First-principles data

With N12, we obtain for Cd_{Cu} in monoclinic Cu2AgO4 in No. 15 (1-in-8 replacement) a density of states within about 0.4 eV of the Fermi energy of 0.415 states/eV per atom. In experiments on undoped SiTe (amorphous), the optical gap is 1.24 eV (mobility edge to mobility edge transition, pump-probe reflectivity). Calculations on Ga substituting for Si in SiTe in Cmc21 (1 in 24) with HSE06+D3(BJ) yield a computed widest DOS gap near the Fermi level E_F of 0.902 eV and a computed E_gap (HOMO-LUMO) of 0.000 eV. Calculations on a (110)-oriented orthorhombic InGaAs2 surface in No. 26 (thickness t = 7.2 Å) with sX-LDA yield an ionization potential of 5.46 eV. Calculations on neutral Vac_{P} (site 2 of 3) in triclinic Al2Ga2NP3 in No. 1 (vs. pure elements, 32 atoms/cell) with SevenNet-0 (machine-learned potential) yield a ΔE_f of 1.66 eV. Calculations on Ba substituting for Lu in LuH3 in P-3c1 (1 in 6) with hybrid DFT (HSE06) yield a computed E_gap (HOMO-LUMO) of 0.000 eV. Calculations on neutral Vac_{Fe} (14-fold site) in tetragonal ZnFe8 in No. 139 (27 atoms/cell) with PBEsol+DMFT yield a largest persistent d-electron local moment in the paramagnet of 1.988 Bohr magnetons and a largest unscreened (instantaneous) d-shell local moment of 2.461 Bohr magnetons. With DFT-PBEsol, we obtain for monoclinic Ge2Si in No. 8 a computed E_gap (HOMO-LUMO) of 0.133 eV. Calculations on neutral Mg_{Zn} (site 1 of 3) in rhombohedral Zn3CdMg3O7 in No. 160 (vs. pure elements, 42 atoms/cell) with DFT (r2SCAN) yield a ΔE_f of -2.43 eV. Calculations on orthorhombic ZnPb3SSe3 in No. 38 with WC yield a formation energy per atom of -0.48 eV atom⁻¹. With DFT-PBEsol, we obtain for a neutral Ge vacancy (site 2 of 2) in GeSiC3 in Cm (50-atom cell, from the pure elements) a ΔE_f of 0.69 eV. With hybrid DFT (HSE06), we obtain for neutral Vac_{Ta} in tetragonal ZnCoRhTa in No. 119 (32 atoms/cell) a density of states within about 0.4 eV of the Fermi energy of 0.380 states/eV per atom. Calculations on H substituting for O in Zr3O in R-3c (1 in 8) with vdW-DF-cx (remark: doubtful: it includes the strain energy of another functional's geometry) yield a substitutional energy of 5.42 eV.